Simulation summary

| Crystal | Symmetry | Functional | Other spins edge below the valence band top [eV] | Other spins edge above the conduction band bottom [eV] |
|---|---|---|---|---|
| Ca2RhZrO6 | P21/c, No. 14 | r2SCAN | 0.24 | 1.70 |